Simulation summary

- amorphous SiO₂ sandwiched between TaN(001) electrodes with 4.0 additional O atoms/nm², Ta atom (bonded to 5 N at 2.18 to 2.34 Å; 1.9 Å from the defect's centre; 4.4 Å into the electrode from the electrode's other outer plane) at an N vacancy (4.4 Å into the electrode from the electrode's outer plane) in a stack: LAK ΔSCF on r²SCAN geometries (remark: atoms' shifts narrowly missed their lab check; one small model of the interface) Ta 4f binding-energy shift from gaseous TaF₅ (Fermi-level reference for the solid, vacuum-level reference for the gas) -12.12 eV, Ta 4f XPS peak shift on the binding-energy scale, measured from the mean position inside the defect-free electrode -0.38 eV